First-principles data

C replacing O, with added H, close to the interface of the a-SiO2/a-InGaZnO4 heterostructure, model no. 2 (3.7 Å into the amorphous InGaZnO4 from interface 1) was studied in HSE (remark: one site in one model; a metastable level; the glass itself may hold the carrier; includes a wider rearrangement of the stack; this method missed its lab check), where its defect level (+2/+1) above EV of a-InGaZnO4 equals 2.07 eV and its defect level (0/-1) above EV of a-InGaZnO4 equals 1.74 eV.